Computed values

- As4Ga3In (space group P3m1, no. 156), neutral indium-on-arsenic antisite (site 2 of 4), supercell size: 32 atoms, reference: pure elements: DFT-LDA (remark: doubtful) formation energy 1.65 eV
- AgAl6 (space group R-3m, no. 166), neutral silver-on-aluminum antisite (site 1 of 3), 28-atom cell, Ag-rich growth conditions: MS0 (remark: doubtful: it includes the strain energy of another functional's geometry) formation energy -0.16 eV
- ScTaFe4 (space group F-43m), neutral Ta-on-Sc antisite, 24-atom cell, from the pure elements: r2SCAN meta-GGA formation energy 0.31 eV
- Ag4Ti3 (space group I4/mmm, no. 139), neutral silver-on-titanium antisite (next to 6 Ag and 8 Ti), 35-atom cell, Ag-rich growth conditions: DFT (PBEsol) formation energy 1.02 eV
- Co2Np (space group Fd-3m, no. 227), neutral vacancy on the cobalt sublattice, 24-atom cell, Np-rich growth conditions: DFT (PBEsol) (remark: doubtful) formation energy 1.52 eV
- BCaPt3 (space group P-31m, no. 162), neutral interstitial boron, supercell size: 30 atoms, reference: pure elements: HSE06 hybrid DFT (remark: doubtful: it includes the strain energy of another functional's geometry) formation energy 0.43 eV
- In2Ga2AlAs5 (space group I-4m2), neutral As-on-In antisite, 30-atom cell, from the pure elements: DFT (PBEsol) formation energy 1.64 eV
- Mo5Nb3 (space group Im-3m, no. 229), neutral molybdenum-on-niobium antisite, 32-atom cell, Nb-rich growth conditions: r2SCAN meta-GGA formation energy 0.41 eV